We ran r2SCAN meta-GGA on EuOs2P2 in I4/mmm and found that its square root of the c-axis mean-square displacement (MSD) of Eu at 298 K is 0.082 angstrom, its root-mean-square displacement of europium perpendicular to the c axis at 298 K is 0.104 angstrom, its square root of the c-axis mean-square displacement (MSD) of Os at 298 K is 0.112 angstrom, its root-mean-square displacement of osmium perpendicular to the c axis at 298 K is 0.054 angstrom, its square root of the c-axis mean-square displacement (MSD) of P at 298 K is 0.091 angstrom and its root-mean-square displacement of phosphorus perpendicular to the c axis at 298 K is 0.075 angstrom.
We ran r2SCAN+U on TaMnLaSrO6 in Pc and found that its Mn a-axis RMS displacement at 298 K is 0.075 angstrom, its rms displacement of Mn along the b axis at 298 K is 0.075 angstrom, its square root of the c-axis mean-square displacement (MSD) of Mn at 298 K is 0.073 angstrom, its Ta a-axis RMS displacement at 298 K is 0.060 angstrom, its rms displacement of Ta along the b axis at 298 K is 0.061 angstrom and its square root of the c-axis mean-square displacement (MSD) of Ta at 298 K is 0.060 angstrom.